Compound; Symmetry; Case; Method; Remark; Result
Sr2MgIr4Ge3; P-4m2; -; SG4; -; density of states within about 0.4 eV of the Fermi energy 0.379 states/eV per atom
CaPdP; Amm2; -; SOGGA; -; density of states within about 0.4 eV of the Fermi energy 0.437 states/eV per atom
TaSn₂; P3₁12; -; PBEsol; -; density of states within about 0.4 eV of the Fermi energy 0.425 states/eV per atom
Nb₂IrRh; P4/mmm; hafnium dopant on a niobium site (Hf_Nb), 1 out of 16; r2SCAN+SOC; -; density of states within about 0.4 eV of the Fermi energy 0.783 states/eV per atom
Ca2Zn7In; P-4m2; Ni substituting for Zn (site 3 of 5), 14.3% Ni; rMGGAC; -; density of states within about 0.4 eV of the Fermi energy 0.493 states/eV per atom
Y₂Rh₃Au; R3̄m; -; HISS; -; density of states within about 0.4 eV of the Fermi energy 0.590 states/eV per atom
Sc₄Mo₄B₃C₃; P1̄; -; r²SCAN; -; "density of states within about 0.4 eV of the Fermi energy 0.457 states/eV per atom; ΔH_mix relative to Sc₂Mo₂C₃ (C2/m) and Sc₂Mo₂B₃ (C2/m) 9.852 meV/atom"
cubic CuCr₂O₄; -; nickel dopant on a chromium site (Ni_Cr), doped with 25% nickel; r2SCAN+rVV10; -; "density of states within about 0.4 eV of the Fermi energy 0.451 states/eV per atom; electron spin polarization in an energy window around EF 99.35 %; net spin magnetic moment per cell 8 μ_B; maximum atom-resolved spin moment 2.360 μ_B"
ScAgGa; P63/mmc; Ta substituting for Sc, 1 in 12; PBEsol; -; density of states within about 0.4 eV of the Fermi energy 0.586 states/eV per atom
NiPd2Cd4; I4/mmm; -; SOGGA; -; density of states within about 0.4 eV of the Fermi energy 0.379 states/eV per atom
In5Se8; I-4m2; -; optB88-vdW; doubtful: the cells may differ in a second way, such as a distortion that only some of them made, so their differences needn't come from the stated change; density of states within about 0.4 eV of the Fermi energy 0.645 states/eV per atom
La₂Au₄GaGe₃; P4̄m2; copper dopant on a gallium site (Cu_Ga), 1 out of 4; HSE06; -; density of states within about 0.4 eV of the Fermi energy 0.295 states/eV per atom
MgTi₄O₈; I4̄m2; -; r²SCAN; doubtful: the average over energy may be far from the value at the Fermi level itself, and can even change the other way; density of states within about 0.4 eV of the Fermi energy 0.357 states/eV per atom
Y₂Ir₄CuP₃; P4̄m2; -; PBEsol; -; density of states within about 0.4 eV of the Fermi energy 0.355 states/eV per atom
Ba2Sr2Ga12Al3In; I4mm; -; r²SCAN; doubtful; density of states within about 0.4 eV of the Fermi energy 0.285 states/eV per atom
Cu3SbS4; Pmn21; In substituting for Sb, 1 in 4; r²SCAN; -; density of states within about 0.4 eV of the Fermi energy 0.358 states/eV per atom
AuClF; C2/c; -; HSE06+D3(BJ); -; "density of states within about 0.4 eV of the Fermi energy 0.256 states/eV per atom; ΔH_mix relative to AuF₂ (Cmce) and AuCl₂ (Cmce) -4.862 meV/atom"
URuSn; P31m; aluminum dopant on a tin site (Al_Sn), 1 out of 9; PBEsol; -; "density of states within about 0.4 eV of the Fermi energy 1.827 states/eV per atom; electron spin polarization in an energy window around EF 57.11 %; net spin magnetic moment per cell 12.03 μ_B; maximum atom-resolved spin moment 1.468 μ_B"
MgY2Rh; P4/mmm; Ca substituting for Mg, 1 in 8; HSE06; -; density of states within about 0.4 eV of the Fermi energy 0.596 states/eV per atom
Y3Co2Sn3; P-1; Bi substituting for Sn (3-fold site), 1 in 12; LDA; -; density of states within about 0.4 eV of the Fermi energy 0.700 states/eV per atom
Pt₄GeSi; P4/mmm; arsenic dopant on a germanium site (As_Ge), 1 out of 4; MS0; -; density of states within about 0.4 eV of the Fermi energy 0.266 states/eV per atom
Ti3InAl2; P4/mmm; -; optB88-vdW; -; density of states within about 0.4 eV of the Fermi energy 0.860 states/eV per atom
Ba₄RhO; P2/m; neutral rhodium interstitial (Rhᵢ), 24-atom supercell; HSE03; -; density of states within about 0.4 eV of the Fermi energy 0.532 states/eV per atom
Rh₂Pt; P3̄m1; aluminum dopant on a platinum site (Al_Pt), 1 out of 9; HSE06; -; density of states within about 0.4 eV of the Fermi energy 0.899 states/eV per atom
SrRuIr₂Ga₄; R3̄m; gold dopant on a ruthenium site (Au_Ru), 1 out of 4; HSE06; -; density of states within about 0.4 eV of the Fermi energy 0.250 states/eV per atom
BaYMn4P4; P4/mmm; Se substituting for P (4-fold site), 1 in 16; HSE06; -; "density of states within about 0.4 eV of the Fermi energy 0.354 states/eV per atom; electron spin polarization in an energy window around EF -27.04 %; net spin magnetic moment per cell 58.85 μ_B; maximum atom-resolved spin moment 3.694 μ_B"
Sc₈Ge₃BiTe₄; R3̄m; neutral scandium vacancy (V_Sc) (next to 1 Bi, 2 Ge and 3 Te), 32-atom supercell; PBEsol; -; density of states within about 0.4 eV of the Fermi energy 0.327 states/eV per atom
YB; R3̄m; neutral boron vacancy (V_B), 28-atom supercell; PBEsol; -; density of states within about 0.4 eV of the Fermi energy 0.735 states/eV per atom
Sc₂C; P3̄m1; silicon dopant on a carbon site (Si_C), 1 out of 9; r²SCAN; -; density of states within about 0.4 eV of the Fermi energy 0.767 states/eV per atom
Zr4TiNbN6; P3m1; -; r2SCAN+SOC; -; density of states within about 0.4 eV of the Fermi energy 0.373 states/eV per atom
MgIrP; Pnma; neutral P-on-Mg antisite, 24-atom cell; PBEsol; -; density of states within about 0.4 eV of the Fermi energy 0.362 states/eV per atom
In₅AsSb₄; C2/m; neutral antimony vacancy (V_Sb) (site 1 of 2), 30-atom supercell; HISS; -; density of states within about 0.4 eV of the Fermi energy 0.407 states/eV per atom